Simulation summary

| compound | case | theory | remark | result |
|---|---|---|---|---|
| Ge(110), with one F on each top Ge atom | etch step (*Ge)(*GeF)GeF2 + HF(g) → (*Ge)GeF3 + *GeHF (HF breaking the Ge-Ge chain bond; once the site has reacted with 1 F2), 1.36 nm² cell | HSE06-D3(BJ)//r²SCAN+rVV10 | r2SCAN+rVV10 missed its lab check on barriers | Ea (from the adsorbed state) 1.59 eV; relative TS energy (separated reactants = 0) 1.25 eV; backward barrier 1.48 eV |
| amorphous SiO2 of low density | reaction Si-O + NH3 → Si-NH2 + H-O of one molecule with one Si-O bond, at one 1.63 Å bond picked as typical, with the attacked Si bonded to 4 O, and the leaving O to 2 Si at an angle of 127° to the bond | PBE0-D3(BJ) on r²SCAN+rVV10 geometries | barely checked against measurements; the glass is a bond-switching model; other bonds change too; probably about 0.2 eV too low, to judge by coupled cluster on molecules; includes the molecule's move from another atom, where it may react more easily | reaction barrier measured from the molecule's most stable state beside the bond 2.43 eV |
| H-terminated Si(111) (one H per surface Si atom) | etch step (*Si)3Si(OH) + H2O(g) + NH3(g) → (*Si)2Si(OH)2 + *SiH + NH3(g) (H2O breaking the Si-Si back bond, with NH3 as the proton's relay), 1.15 nm² surface cell | r²SCAN+rVV10 | this method missed its lab check on barriers; a higher saddle may lie on the way; the saddle covers only part of the step | Ea (from the adsorbed state) 2.07 eV; relative TS energy (separated reactants = 0) 1.07 eV; activation energy of the reverse reaction starting from the adsorbed products 1.47 eV |
| (0001) surface of β-Si3N4 terminated by NH2 (6.0 nm⁻²) and NH (6.0 nm⁻²) | etch step (*N)2(*NH)Si(OCH3) + HF(g) → (*N)2(*NH)SiF + CH3OH(g) (HF replacing OCH3), 1.50 nm² surface cell | HSE06-D3(BJ)//r²SCAN+rVV10 with a ωB97M-V cluster correction | r2SCAN+rVV10 missed its lab check on barriers | Ea (from the adsorbed state) 2.13 eV |